Calculated properties

At the r2SCAN level, a nanosheet of CuCl2 (uniaxially strained in-plane by -1.2%, normal to a shortest lattice vector) (remark: doubtful: the run may have ended in a false, metastable or unconverged electronic or spin state) shows a density of states within about 0.2 eV of the Fermi level of 1.115 states/eV per atom.

At the MS0 level, Sr8RuPtO12 in R-3 shows a largest spin moment on one atom of 1.486 μB.

According to HSE06, cubic W3Ir in Pm-3n, #223 has a density of states within about 0.2 eV of the Fermi level of 0.616 states/eV per atom.

According to PBEsol, tetragonal Cu12Zn3Sn in P4/mmm, #123 (at 8 gigapascals) has a volume of 11.7 Å³/atom.

At the r2SCAN+rVV10 level, orthorhombic MnNiSeS in Pmm2, #25 (+1% uniaxial strain parallel to [010]) shows a calculated band gap of 0.00 eV.

At the r2SCAN level, triclinic HfZr2CrC4 in P1, #1 (P1-ordered) shows a density of states within about 0.4 eV of the Fermi level of 0.299 states/eV per atom, a spin polarisation near the Fermi level of 59.16 %, a largest spin moment on one atom of 2.248 μB and an energy relative to the C2/m order of 31.54 meV/atom.

According to r2SCAN, rhombohedral Pd3Cu2In2 in R-3m, #166 (+1% biaxial (0001) strain at constant perpendicular cell length) has a mean distance to the nearest neighbour of 2.600 Å, a shortest distance from In to its first shell of neighbours of 2.643 Å and a longest distance from In to its first shell of neighbours of 3.376 Å.

According to r2SCAN, ZrTa3C2 in C2/m (on the lattice of TiTa3C2) has a density of states within about 0.4 eV of the Fermi level of 0.431 states/eV per atom.

According to SevenNet-0 (machine-learned potential), rhombohedral AlAgF6 in R-3, #148 (remark: without LO-TO splitting) has a highest zone-center phonon of 566 cm-1.

At the r2SCAN level, trigonal CdMg3Zn4Se8 in P3m1, #156 shows a volume of 24.8 Å³/atom.

According to vdW-DF-cx, trigonal Ba3Sc2ZrO9 in P-3m1, #164 (remark: doubtful: it includes the strain energy of another functional's geometry) has a formation energy of -3.33 eV/atom.

According to r2SCAN, kesterite Cu2ZnSnSe4 (shear strain of +3% between the [100] and [001] directions) has a mean distance to the nearest neighbour of 2.438 Å, a shortest distance from Zn to its first shell of neighbours of 2.456 Å and a longest distance from Zn to its first shell of neighbours of 2.472 Å.

According to mTASK, cubic Zn3GeO in Pm-3m, #221 has a density of states within about 0.2 eV of the Fermi level of 0.207 states/eV per atom.

According to MN15, MgBeSi2As4 in I-4 (-3% biaxial strain in the (001) plane, other dimensions held) has a calculated band gap of 2.93 eV.

At the PBEsol level, tetragonal Nb5W4Co in P4/mmm, #123 (remark: not the ground state; doubtful) shows a volume of 16.0 Å³/atom.

At the MACE-MPA-0 (machine-learned potential) level, tetragonal Ir3Pt2Al5 in P4/mmm, #123 (+2% biaxial (001) strain at constant perpendicular cell length) shows an energy relative to the unstrained cell of 16.41 meV/atom and a mean in-plane stress, positive in tension of 8.746 GPa.